Calculated properties

DFT-PBEsol run on Lu-Cu-Sn compound LuCuSn (space group P6_3mc), r2SCAN lattice parameters and atomic positions finished: a-axis ρ₀λ figure of merit in the constant-mean-free-path approximation = 39.8 ×10⁻¹⁶ Ω m², c-axis ρ₀λ figure of merit in the constant-mean-free-path approximation = 95.2 ×10⁻¹⁶ Ω m², ratio λ/⟨σ⟩ of mean free path to direction-averaged conductivity (constant λ) = 49.4 ×10⁻¹⁶ Ω m²
DFT-PBEsol run on HfPdSi (space group Pnma), r2SCAN structure, axes b < a < c (remark: its Fermi surface is small, so slight doping could change this greatly) finished: a-axis ρ₀λ figure of merit in the constant-mean-free-path approximation = 161 ×10⁻¹⁶ Ω m², b-axis ρ₀λ figure of merit in the constant-mean-free-path approximation = 117 ×10⁻¹⁶ Ω m², c-axis ρ₀λ figure of merit in the constant-mean-free-path approximation = 210 ×10⁻¹⁶ Ω m², ratio λ/⟨σ⟩ of mean free path to direction-averaged conductivity (constant λ) = 154 ×10⁻¹⁶ Ω m²
DFT-PBEsol run on alpha-Ta2C (space group P-3m1), r2SCAN structure finished: a-axis ρ₀λ figure of merit in the constant-mean-free-path approximation = 24.6 ×10⁻¹⁶ Ω m², c-axis ρ₀λ figure of merit in the constant-mean-free-path approximation = 20.8 ×10⁻¹⁶ Ω m², ratio λ/⟨σ⟩ of mean free path to direction-averaged conductivity (constant λ) = 23.2 ×10⁻¹⁶ Ω m²
TASK run on fcc Pb (remark: not checked against measurements; the lattice has imaginary phonons at 295 K in one or more functionals) finished: ρ₀λ product (constant mean free path approximation) = 8.29 ×10⁻¹⁶ Ω m²
DFT-HSE06 run on D022 Al3Ta (space group I4/mmm), r2SCAN lattice parameters and atomic positions finished: a-axis ρ₀λ figure of merit in the constant-mean-free-path approximation = 73.3 ×10⁻¹⁶ Ω m², c-axis ρ₀λ figure of merit in the constant-mean-free-path approximation = 68.6 ×10⁻¹⁶ Ω m², ratio λ/⟨σ⟩ of mean free path to direction-averaged conductivity (constant λ) = 71.7 ×10⁻¹⁶ Ω m²
r²SCAN + SOC run on B2 MgAg (remark: not checked against measurements) finished: ρ₀λ product (constant mean free path approximation) = 9.28 ×10⁻¹⁶ Ω m²
DFT-HSE06 run on Ti-Ir compound TiIr (space group P4/mmm), r2SCAN lattice parameters and atomic positions (remark: the lattice has imaginary phonons at 295 K in one or more functionals) finished: a-axis ρ₀λ figure of merit in the constant-mean-free-path approximation = 10.6 ×10⁻¹⁶ Ω m², c-axis ρ₀λ figure of merit in the constant-mean-free-path approximation = 5.83 ×10⁻¹⁶ Ω m², ratio λ/⟨σ⟩ of mean free path to direction-averaged conductivity (constant λ) = 8.32 ×10⁻¹⁶ Ω m²
DFT-HSE06 run on Rh (remark: not checked against measurements) finished: ρ₀λ product (constant mean free path approximation) = 3.58 ×10⁻¹⁶ Ω m²
LAK run on Li-Ir-Sn compound LiIrSn4 (space group I4/mcm), r2SCAN lattice parameters and atomic positions finished: a-axis ρ₀λ figure of merit in the constant-mean-free-path approximation = 79.4 ×10⁻¹⁶ Ω m², c-axis ρ₀λ figure of merit in the constant-mean-free-path approximation = 23.1 ×10⁻¹⁶ Ω m², ratio λ/⟨σ⟩ of mean free path to direction-averaged conductivity (constant λ) = 43.8 ×10⁻¹⁶ Ω m²
DFT-HSE06 run on zirconium copper germanide (ZrCuGe) (space group Pnma), r²SCAN geometry, b < a < c setting finished: a-axis ρ₀λ figure of merit in the constant-mean-free-path approximation = 14.8 ×10⁻¹⁶ Ω m², b-axis ρ₀λ figure of merit in the constant-mean-free-path approximation = 24.6 ×10⁻¹⁶ Ω m², c-axis ρ₀λ figure of merit in the constant-mean-free-path approximation = 25.6 ×10⁻¹⁶ Ω m², ratio λ/⟨σ⟩ of mean free path to direction-averaged conductivity (constant λ) = 20.4 ×10⁻¹⁶ Ω m²
DFT-PBEsol run on zirconium copper silicide (Zr2CuSi4) (space group Cmcm), r2SCAN-relaxed structure, c < a < b finished: a-axis ρ₀λ figure of merit in the constant-mean-free-path approximation = 17.2 ×10⁻¹⁶ Ω m², b-axis ρ₀λ figure of merit in the constant-mean-free-path approximation = 52.3 ×10⁻¹⁶ Ω m², c-axis ρ₀λ figure of merit in the constant-mean-free-path approximation = 20.6 ×10⁻¹⁶ Ω m², ratio λ/⟨σ⟩ of mean free path to direction-averaged conductivity (constant λ) = 23.8 ×10⁻¹⁶ Ω m²
DFT-HSE06 run on rock salt YBi (space group Fm-3m), r2SCAN lattice parameters and atomic positions (remark: without dispersion, so weakly bound layers or chains may lie too far apart) finished: ρ₀λ product (constant mean free path approximation) = 86.9 ×10⁻¹⁶ Ω m²
DFT-PBEsol run on Ni-Be compound NiBe (space group Pm-3m), r2SCAN lattice parameters and atomic positions (remark: the lattice has imaginary phonons at 295 K in one or more functionals) finished: ρ₀λ product (constant mean free path approximation) = 7.15 ×10⁻¹⁶ Ω m²
LAK run on silver molybdenum telluride (AgMo6Te6) (space group C2/m), r2SCAN-relaxed structure, b < c < a (remark: without dispersion, so weakly bound layers or chains may lie too far apart) finished: ratio λ/⟨σ⟩ of mean free path to direction-averaged conductivity (constant λ) = 69.9 ×10⁻¹⁶ Ω m²
LAK run on beta-WB (space group Cmcm) (remark: not checked against measurements) finished: a-axis ρ₀λ figure of merit in the constant-mean-free-path approximation = 9.13 ×10⁻¹⁶ Ω m², b-axis ρ₀λ figure of merit in the constant-mean-free-path approximation = 7.65 ×10⁻¹⁶ Ω m², c-axis ρ₀λ figure of merit in the constant-mean-free-path approximation = 5.72 ×10⁻¹⁶ Ω m², (ρ₀λ)_avg, average over transport directions, constant mean free path = 7.23 ×10⁻¹⁶ Ω m²
DFT-r2SCAN run on Au-Ga compound Au2Ga (space group Cmc2_1), r2SCAN-relaxed structure, a < c < b finished: a-axis ρ₀λ figure of merit in the constant-mean-free-path approximation = 22.9 ×10⁻¹⁶ Ω m², b-axis ρ₀λ figure of merit in the constant-mean-free-path approximation = 24.8 ×10⁻¹⁶ Ω m², c-axis ρ₀λ figure of merit in the constant-mean-free-path approximation = 27.1 ×10⁻¹⁶ Ω m², ratio λ/⟨σ⟩ of mean free path to direction-averaged conductivity (constant λ) = 24.8 ×10⁻¹⁶ Ω m²